Calculated properties

compound; space group; system; functional; remark; result
HfZrTi2O8; Pm; -; DFT-r2SCAN; -; formation energy from the elements -3.52 eV/atom
Bi1 La1 Rb2 Se4; P2/m; at 1 GPa; RS-DDH; -; computed VBM–CBM gap 2.57 eV
Mg2 N4 Si1 Sn1; I-4; -; revTPSS; -; computed VBM–CBM gap 2.16 eV
C12H9NOS2; P2_1/c; at 1 GPa; r2SCAN+D3(BJ); -; computed VBM–CBM gap 2.68 eV
LiMgFeO3; Imm2; -; DFT-r2SCAN; -; average volume per atom 9.0 A^3/atom
Pd2 Tl3 Y1; P6/mmm; -; PET-OMAD-S (machine-learned potential); -; bulk elastic modulus 89 GPa
Mg4CuGa; I422; at 6 GPa; DFT-r2SCAN; -; computed VBM–CBM gap 0.00 eV
Al1 Cd1 Pd2 Sr1; I-4m2; on the lattice of SrPd2GaAl; PET-OMat-S (machine-learned potential); -; bulk elastic modulus 92 GPa
Ba1 Cu2 Ga1; R-3m; -; r2SCAN+D3(BJ); -; "density of states N(E) averaged over approximately EF ± 0.2 eV 0.477 states/eV per atom; average Fermi velocity 6.014 10⁵ m/s"
Pb3Ge5Se2Te6; Cm; +1% uniaxial strain along [100]; DFT-PBEsol; doubtful: the gap is so narrow that the bands may be inverted; CBM effective mass 0.22 m₀
C10H6F6N2O2; P-1; at 2 GPa; DFT (LDA); -; computed Eg (direct) 2.950 eV
O6 Pb1 Si1 Te1; P-6c2; -; MACE-MPA-0 (machine-learned potential); -; bulk elastic modulus 103 GPa
Sn2 Sr1; C2/m; -; OFR2; -; formation energy from the elements -0.57 eV/atom
Pd2 Si2 Ti1 Zr1; R3m; +2.4% biaxial strain in the (11-20) plane; DFT-PBEsol; -; average volume per atom 17.8 A^3/atom
O1 Sb2 Sr4; I4mm; -; SevenNet-l3i5 (machine-learned potential); -; average volume per atom 31.2 A^3/atom
Co4 Cu1 Ni1 Pt4; Cm; -; MACE-MPA-0 (machine-learned potential); -; average volume per atom 13.2 A^3/atom